Computed values

Within r²SCAN, gallium antimonate (space group Cmmm) is found to have a first moment of the normalized gallium partial phonon density of states of 229 cm^-1, a first moment of the normalized antimony partial phonon density of states of 246 cm^-1 and a first moment of the normalized oxygen partial phonon density of states of 492 cm^-1. Within r²SCAN, GaAl(PO4)2 (space group C2) is found to have a first moment of the normalized gallium partial phonon density of states of 252 cm^-1, a first moment of the normalized aluminum partial phonon density of states of 487 cm^-1, a first moment of the normalized phosphorus partial phonon density of states of 661 cm^-1 and a first moment of the normalized oxygen partial phonon density of states of 534 cm^-1. YNi3Ga2 (space group P6/mmm) was studied in r²SCAN, where its first moment of the normalized yttrium partial phonon density of states equals 124 cm^-1, its first moment of the normalized nickel partial phonon density of states equals 184 cm^-1 and its first moment of the normalized gallium partial phonon density of states equals 171 cm^-1. BaIr2O6 (space group R3) was studied in r²SCAN, where its ⟨ωph⟩ equals 353 cm^-1, its equivalent Debye temperature for the first phonon frequency moment equals 677 K, its width of the widest forbidden frequency range between phonon bands equals 29 cm^-1, its ZPE equals 65.6 meV per atom and its gravimetric heat capacity at constant volume (298 K) equals 0.278 J/(g K). ZnBeTe2 (space group Cm) was studied in r2SCAN+rVV10, where its first moment of the normalized zinc partial phonon density of states equals 147 cm^-1, its first moment of the normalized beryllium partial phonon density of states equals 422 cm^-1 and its first moment of the normalized tellurium partial phonon density of states equals 119 cm^-1. Within r²SCAN, BaSr2Ge3O9 (space group P-1) is found to have a first moment of the normalized barium partial phonon density of states of 90 cm^-1, a first moment of the normalized strontium partial phonon density of states of 137 cm^-1, a first moment of the normalized germanium partial phonon density of states of 293 cm^-1 and a first moment of the normalized oxygen partial phonon density of states of 436 cm^-1. RbPd2F5 (space group Imma) was studied in r²SCAN, where its first moment of the normalized rubidium partial phonon density of states equals 69 cm^-1, its first moment of the normalized palladium partial phonon density of states equals 175 cm^-1 and its first moment of the normalized fluorine partial phonon density of states equals 283 cm^-1. Within r²SCAN, silver tetrafluoroaurate (space group Fddd) is found to have a first moment of the normalized silver partial phonon density of states of 77 cm^-1, a first moment of the normalized gold partial phonon density of states of 142 cm^-1 and a first moment of the normalized fluorine partial phonon density of states of 293 cm^-1. Within r²SCAN, Mn3Al10 (space group P63/mmc) is found to have a first moment of the normalized manganese partial phonon density of states of 231 cm^-1 and a first moment of the normalized aluminum partial phonon density of states of 255 cm^-1. Zn2GeAs4 (space group Pnma) was studied in r²SCAN, where its first moment of the normalized zinc partial phonon density of states equals 131 cm^-1, its first moment of the normalized germanium partial phonon density of states equals 192 cm^-1 and its first moment of the normalized arsenic partial phonon density of states equals 172 cm^-1. Within r2SCAN+rVV10, ordered MgTe0.75Se0.25 (space group R3m) is found to have a first moment of the normalized magnesium partial phonon density of states of 233 cm^-1, a first moment of the normalized tellurium partial phonon density of states of 94 cm^-1 and a first moment of the normalized selenium partial phonon density of states of 123 cm^-1. Within r²SCAN, IrAsTe (space group P213) is found to have a first moment of the normalized iridium partial phonon density of states of 148 cm^-1, a first moment of the normalized arsenic partial phonon density of states of 214 cm^-1 and a first moment of the normalized tellurium partial phonon density of states of 169 cm^-1.